Ba<sub>2</sub>SrAl<sub>2</sub>SnO<sub>9</sub> (P-3m1, trigonal) was studied in DFT-PBEsol, where its volume equals 12.3 Å³ per atom.
Within MEAM (force field), CoNi<sub>2</sub> (I4<sub>1</sub>/amd, tetragonal) is found to have a volume of 11.0 Å³ per atom.
MoCrP4 (Cm) was studied in r²SCAN+rVV10, where its volume equals 13.5 Å³ per atom.
Within SevenNet-l3i5 (machine-learned potential), AgAu<sub>3</sub>O<sub>6</sub> (P1, triclinic) is found to have a volume of 14.0 Å³ per atom.
Within DFT-PBEsol, VCr<sub>2</sub>Mn (F-43m, cubic) is found to have a volume of 11.3 Å³ per atom.
Within EAM (force field), Ni<sub>3</sub>CuAl<sub>3</sub> (R3m, rhombohedral) (remark: doubtful: it relaxed to a cell whose proportions differ from the given one's by over 8%) is found to have a volume of 13.4 Å³ per atom.
Within PET-OMat-S (machine-learned potential), Zr<sub>3</sub>FeN (Cmcm, orthorhombic) is found to have a volume of 16.2 Å³ per atom.
Within DFT (r2SCAN), Sc<sub>3</sub>BiTe<sub>2</sub> (I4/mmm, tetragonal) is found to have a volume of 26.0 Å³ per atom.
Mg<sub>4</sub>ZnNi<sub>3</sub>O<sub>8</sub> (P-6m2, hexagonal) was studied in rigid-ion Morse (force field), where its volume equals 11.1 Å³ per atom.
Within EAM (force field), Ti<sub>2</sub>Pd<sub>2</sub>Ag (P4/mbm, tetragonal) is found to have a volume of 17.7 Å³ per atom.
Within DFT-PBEsol, PdFe6 (C2/m) is found to have a volume of 11.8 Å³ per atom.
Within PET-OMat-S (machine-learned potential), La5NiTe2 (Pbam) is found to have a volume of 30.8 Å³ per atom.
SrPd<sub>2</sub>Ga (P6<sub>3</sub>/mmc, hexagonal) was studied in DFT (r2SCAN), where its volume equals 21.8 Å³ per atom.
Within Stillinger-Weber (force field), Zn<sub>3</sub>STe<sub>2</sub> (Imm2, orthorhombic) is found to have a volume of 25.4 Å³ per atom.
Within SevenNet-l3i5 (machine-learned potential), Cd2SiGeP2As2 (P1) is found to have a volume of 24.0 Å³ per atom.
RbLiCdTe<sub>2</sub> (I-4m2, tetragonal) was studied in DFT-PBEsol, where its volume equals 31.2 Å³ per atom.
YCuO3 (Pbcm) was studied in r²SCAN+rVV10, where its volume equals 11.9 Å³ per atom.
Within vdW-DF3-opt2, BaSrNiH4 (Cmcm) is found to have a volume of 15.4 Å³ per atom.
ordered B<sub>2</sub>CSe<sub>0.5</sub>S<sub>0.5</sub> (I-4, tetragonal) was studied in DFT-PBEsol, where its volume equals 9.2 Å³ per atom.
Within DFT-PBEsol, ordered Ge<sub>0.25</sub>Si<sub>0.75</sub> (I-42d, tetragonal) is found to have a volume of 20.6 Å³ per atom.
Within SG4, AgCu<sub>2</sub> (P-3m1, trigonal) is found to have a volume of 13.3 Å³ per atom.
Within DFT-PBEsol, Co<sub>2</sub>IrCu<sub>3</sub>Al<sub>3</sub> (Fmm2, orthorhombic) is found to have a volume of 12.1 Å³ per atom.
VMnCoSi (F-43m, cubic) was studied in PET-OMat-S (machine-learned potential), where its volume equals 11.3 Å³ per atom.
Within PET-OMat-S (machine-learned potential), FeCo<sub>4</sub>Ga<sub>5</sub> (P4/mmm, tetragonal) is found to have a volume of 12.0 Å³ per atom.